First-principles data

Calculations on an Ag-on-Pt substitution (Ag_Pt) (site 4 of 4) in Pt9Mn2Hf (P4/mmm) (dopant: Ag, 11.1%) with HSE yield an electronic density of states near the Fermi level (within about 0.4 eV) of 0.401 states/eV per atom, a spin polarisation of the electronic states near the Fermi level of 6.41 %, a net spin magnetic moment per cell of 10.39 Bohr magnetons and a largest local magnetic moment (spin contribution) of 4.431 Bohr magnetons.
With BLYP, we obtain for Ir2CoCr (P4/mmm) (remark: doubtful) a calculated VBM–CBM gap of 0.00 eV.